First-principles data

Compound & Symmetry & Case & Theory & Remark & Result & measured \\
\hline
θ-Al2Cu & I4/mcm & at 6 GPa & PBEsol & - & density of states within about 0.2 eV of the Fermi level 0.325 states/eV per atom; Drude plasma energy (mean over directions) 8.760 eV; Drude plasma energy (in the basal plane) 8.577 eV; Drude plasma energy (along c) 9.115 eV; resistivity times mean free path, ρλ (mean over directions) 7.529 10⁻¹⁶ Ω m²; resistivity times mean free path, ρλ (in the basal plane) 8.029 10⁻¹⁶ Ω m² & - \\
SnInTe2 & #123 & +1% biaxial strain in the (001) plane & LDA & - & density of states within about 0.2 eV of the Fermi level 0.418 states/eV per atom; mean Fermi velocity 6.162 10⁵ m/s; energy relative to the unstrained cell 1.572 meV/atom; mean in-plane stress, positive in tension 1.132 GPa & - \\
Mn & #225 & - & LDA & doubtful & density of states within about 0.2 eV of the Fermi level 1.418 states/eV per atom; mean Fermi velocity 4.275 10⁵ m/s; shear modulus (Hill average) 139.9 GPa; Young's modulus (Hill average) 368.2 GPa; elastic constant C11 453.4 GPa; elastic constant C12 272.7 GPa & Mn (α, I-43m): Young's modulus = 198 GPa (298 K); Mn (α, complex cubic, I-43m): shear modulus = 77.6 GPa \\
ZrTe2 & #164 & on the lattice of PtTe2 & PBE+D3(BJ) & - & density of states within about 0.2 eV of the Fermi level 0.515 states/eV per atom; mean Fermi velocity 4.276 10⁵ m/s; elastic constant C11 100.1 GPa; elastic constant C12 81.55 GPa; elastic constant C13 147.6 GPa; elastic constant C33 179.6 GPa & - \\
VSTe & #160 & at 2 GPa & PBE+D3(BJ) & - & density of states within about 0.2 eV of the Fermi level 0.527 states/eV per atom; mean Fermi velocity 1.974 10⁵ m/s; spin polarisation near the Fermi level -54.05 %; largest spin moment on one atom 0.642 μB & - \\
In3Ag5Cu2 & #6 & at 3 GPa & PBE+D3 & - & density of states within about 0.2 eV of the Fermi level 0.319 states/eV per atom & - \\
GeSc2Se2Te2 & #166 & - & r²SCAN+rVV10 & - & density of states within about 0.2 eV of the Fermi level 0.686 states/eV per atom & - \\
rock-salt ZrN & Fm-3m & - & PBE & - & density of states within about 0.2 eV of the Fermi level 0.337 states/eV per atom; mean Fermi velocity 10.11 10⁵ m/s & - \\